{"compound": "tetragonal AgBi4Pd15", "space_group": "#123", "method": "r²SCAN", "partial DOS of Pd 4d states at E_F per eV and Pd atom": 0.24, "partial DOS of Ag 4d states at E_F per eV and Ag atom": 0.048, "partial DOS of Bi 6s states at E_F per eV and Bi atom": 0.028, "partial DOS of Bi 6p states at E_F per eV and Bi atom": 0.39}
{"compound": "cubic CSc3Zn", "space_group": "#221", "method": "r²SCAN", "partial DOS of Sc 3d states at E_F per eV and Sc atom": 0.73, "partial DOS of Zn 3d states at E_F per eV and Zn atom": 0.016, "partial DOS of C 2p states at E_F per eV and C atom": 0.061}
{"compound": "rhombohedral GaRh2Sc4Zn", "space_group": "#166", "method": "r²SCAN", "partial DOS of Sc 3d states at E_F per eV and Sc atom": 0.49, "partial DOS of Rh 4d states at E_F per eV and Rh atom": 0.35, "partial DOS of Zn 3d states at E_F per eV and Zn atom": 0.011, "partial DOS of Ga 4s states at E_F per eV and Ga atom": 0.038, "partial DOS of Ga 4p states at E_F per eV and Ga atom": 0.28}
{"compound": "cubic AgNp3O12Tl4", "space_group": "#229", "method": "r²SCAN+U", "partial DOS of Tl 6s states at E_F per eV and Tl atom": 0.094, "partial DOS of Tl 6p states at E_F per eV and Tl atom": 0.010, "partial DOS of Ag 4d states at E_F per eV and Ag atom": 1.14, "partial DOS of Np 6d states at E_F per eV and Np atom": 0.008, "partial DOS of Np 5f states at E_F per eV and Np atom": 0.32, "partial DOS of O 2p states at E_F per eV and O atom": 0.21}
{"compound": "NdNiGe2", "space_group": "Cmcm", "method": "r²SCAN", "partial DOS of Nd 5d states at E_F per eV and Nd atom": 0.50, "partial DOS of Ni 3d states at E_F per eV and Ni atom": 0.51, "partial DOS of Ge 4s states at E_F per eV and Ge atom": 0.050, "partial DOS of Ge 4p states at E_F per eV and Ge atom": 0.23}
{"compound": "O3-NaVS2", "space_group": "R-3m", "method": "r²SCAN", "partial DOS of V 3d states at E_F per eV and V atom": 0.42, "partial DOS of S 3p states at E_F per eV and S atom": 0.084}
{"compound": "rhombohedral Cu3Pd4", "space_group": "#166", "method": "r²SCAN", "partial DOS of Pd 4d states at E_F per eV and Pd atom": 0.91, "partial DOS of Cu 3d states at E_F per eV and Cu atom": 0.27}
{"compound": "monoclinic NiSi3", "space_group": "#11", "method": "r²SCAN", "partial DOS of Ni 3d states at E_F per eV and Ni atom": 0.31, "partial DOS of Si 3p states at E_F per eV and Si atom": 0.16}